Calculations on alpha-molybdenum trioxide with r2SCAN+rVV10 yield a formation energy of -2.07 eV/atom. When it is measured, the formation enthalpy is -180.3 kcal/mol (orthorhombic MoO3 type, 298 K).
Calculations on monoclinic Nb2O7V in Cc with r2SCAN+U+rVV10 (remark: the magnetic order is undecided) yield a magnetic moment of 0.10 μB/atom.
With the learned potential PET-OMATPES, at its own relaxed structure and not DFT's, we obtain for trigonal BiCo5Ti in P3 a volume in a learned potential, at its own relaxed structure of 13.98 Å³ per atom, a formation energy in a learned potential, at its own relaxed structures of -0.007 eV per atom and an energy above rivals in a learned potential, at its own relaxed structures of 115 meV per atom.
Calculations on YScTe3 in Fddd with r2SCAN+rVV10 yield a volume of 31.9 Å³/atom.
Calculations on hexagonal Co3Ge2Sc3Sn in P-62m (double counting: fixed, kelvin: 600) with PBEsol+DMFT at 600 K with a fixed double counting, paramagnetic yield a paramagnet's gap by DMFT of 0.0 eV, a mass enhancement by DMFT of 2.10, an electronic heat capacity coefficient γ by DMFT, per formula unit of 50.0 mJ/(mol K²), a paramagnet's largest lasting local moment along one axis by DMFT of 0.70 μB and a largest instantaneous local moment along one axis by DMFT of 1.53 μB.
Calculations on hexagonal Fe3ScVY in P6_3mc (double counting: fixed, bands: pbesol, kelvin: 600) with PBEsol+DMFT at 600 K with a fixed double counting yield a magnetic ions' share of the states at the poorer edge of the gap by DMFT, taken as 0 if there is no gap or a wide band sets it of 0.00 %.
With r2SCAN+U+rVV10, we obtain for Tl3FeI5 in Pma2 a shear modulus of 9 GPa and a Young's modulus of 23 GPa.
With DFT (r2SCAN), we obtain for trigonal AlCr2Ru3 (11-20) in P-3m1 a work function of 4.73 eV.